With r2SCAN meta-GGA, we obtain for a CsAcTe₂(11-20) slab (No. 166) (thickness t = 9.7 Å) a γ_surf of 0.4 J m⁻².
With HSE06 hybrid DFT, we obtain for a RbKSe₅(010) slab (No. 8) (thickness t = 8.4 Å) an average nearest-neighbor distance of 2.648 Å, a distance between the top and bottom atomic planes of the slab of 7.783 Å and a shortest interatomic distance of 2.329 Å.
With HSE06 hybrid DFT, we obtain for germanium at the phosphorus position (Ge_P) in Na₃InP₂O₈ (No. 12) (1-in-8 replacement) a calculated largest eigenvalue gap in the neighborhood of the Fermi level of 3.092 eV, a calculated HOMO-LUMO gap of 2.143 eV, a net spin magnetization integrated over the cell of 1 μB and a maximum atom-resolved spin moment of 0.761 μB.
Calculations on cadmium at the indium position (Cd_In) in LaPdIn₄Ga₂ (No. 123) (1-in-16 replacement) with rev-vdW-DF2 yield a near-Fermi-level density of states (DOS, window half-width ≈ 0.4 eV) of 0.299 states/eV per atom.
Calculations on Mo substituting for Co in B20 CoSi (P213) (1 in 16) with LAK yield a calculated HOMO-LUMO gap of 0.000 eV.
With r2SCAN+D3(BJ)-ATM, we obtain for a neutral molybdenum vacancy defect (Vac_Mo) (next to 6 C) in NbMo₃C₂N₂ (No. 187) (32-atom cell, chemical potentials of the pure elements) a ΔEf of 6.2 eV.
With vdW-DF3-opt2, we obtain for a RuRh₃(100) slab (No. 139) (thickness t = 9.4 Å) (remark: doubtful: it includes the strain energy of another functional's geometry) a γ_surf of 3.0 J m⁻².
Calculations on Sn substituting for Sb in Sc3Sb2Te (C2/m) (1 in 10) with r2SCAN meta-GGA yield a substitution energy E_sub of 0.8 eV.
Calculations on Ru₅Pt₄ (No. 139) with r2SCAN+SOC (remark: doubtful: it includes the strain energy of another functional's geometry) yield an enthalpy of formation of 0.0 eV per atom.
With r2SCAN meta-GGA, we obtain for Y substituting for Zr in Zr2PdNi3In2 (P-4m2) (1 in 8) an a-axis lattice constant of 4.498 Å, a unit-cell parameter c of 6.420 Å, an average of the 14 shortest interatomic distances from the doping site of 3.010 Å and a volumetric strain based on volume per atom of 1.143 %.
With HSE12s, we obtain for BaAg₂Bi₂ (No. 129) a calculated band gap of 0.0 eV.
With DFT (PBEsol), we obtain for Na₃LiO₄ (No. 8) (remark: doubtful) a hole effective mass (harmonic mean over directions) of 3.742 m₀.